orthorhombic AuCu4In2Sn (Pmm2)
functional: optB86b-vdW
remark: doubtful: it includes the strain energy of another functional's geometry
alloy formation enthalpy from the Pmm2 parent compounds AuCu4Sn3 and AuCu4In3: -6.669 meV atom⁻¹